Calculated properties

Crystal; Space group; Functional; Calculated minimum direct energy gap [eV]
Ga3P2As; I-4m2; GGA-PBE; 1.348
ordered InP₀.₅As₀.₅; P3m1; PBE0@PBE; 1.373